Simulation summary

formula & space group & case & theory & result \\
\hline
As$_{6}$Ge$_{3}$MgZn$_{2}$ & C2, #5 & constrained to the Zn$_{2}$CdGe$_{3}$As$_{6}$ lattice & r²SCAN+SOC & density of states N(E) averaged over approximately E$_{F}$ ± 0.4 eV 0.090 states/eV per atom \\
GePdS$_{4}$ & P2/m, #10 & - & r2SCAN meta-GGA & theoretical min. direct gap 0.938 eV \\